First-principles data

| formula | symmetry | case | theory | result |
|---|---|---|---|---|
| KBaSb | P63/mmc, no. 194 | - | GW (G₀W₀@PBEsol) | calculated smallest direct gap 0.939 eV |
| ordered Cd0.6Zn0.4Te | I-4m2, no. 119 | (1 0 0) face, 6.7 Å thick layer | PET-MAD-S 1.6 (machine-learned potential) | surface energy 0.3 J/m2 |